Computed values

RPBE ΔSCF on r2SCAN+rVV10 geometries run on uncovered (0001) face of ruthenium, C atom (bonded to H and 2 C, and to Ru of the surface; one of 2 alike) of intact adsorbed Mo(C6H6)2, θ = 0.99 nm⁻² (remark: its lab check passed, but had no case like this; partly dissociated, with a bond stretched by over 18%; at best metastable, as a reacted form is lower) finished: BE(C 1s) relative to the Fermi edge with single-line experimental calibration = 284.41 eV
PBEsol ΔSCF on r2SCAN+rVV10 geometries run on Mo(110) with one threefold-site O atom per two top-layer Mo atoms (2×1 periodicity), C atom (bonded to 3 H and C; one of 2 alike) of intact adsorbed AlMe2(OiPr), θ = 0.89 nm⁻² (remark: its lab check passed, but had no case like this; at best metastable, as a reacted form is lower) finished: BE(C 1s) relative to the Fermi edge with single-line experimental calibration = 284.44 eV
r2SCAN ΔSCF on r2SCAN+rVV10 geometries run on hydrogen-passivated Si(100)-2×1 surface with a single H on every dimer atom, C atom (in C6H18N3Sn; bonded to 3 H and N; one of 6 alike) of reacted Sn(NMe2)4 (split into C6H18N3Sn (on Si) and C2H6N (on Si)), θ = 0.85 nm⁻² (remark: its lab check passed, but had no case like this; other products may be lower) finished: C 1s core-level binding energy (CLBE, from the surface's pre-adsorption vacuum level, aligned to one measured peak) = 290.07 eV
r2SCAN ΔSCF on r2SCAN+rVV10 geometries run on α-cristobalite SiO2(101) with 4.9 Q³ silanols/nm², C atom (in C4H11NSi; bonded to 3 H and N; one of 2 alike) of the adsorbed product of the step O-SiMe2(NMe2)* + H → O-SiMe(NMe2)(CH2)* + H2 (earlier: SiMe2(NMe2)2 binds at O-H and loses NMe2 as HNMe2), θ = 0.61 nm⁻² (remark: its lab check passed, but had no case like this; the product may have lower forms) finished: C 1s core-level binding energy (CLBE, from the surface's pre-adsorption vacuum level, aligned to one measured peak) = 291.21 eV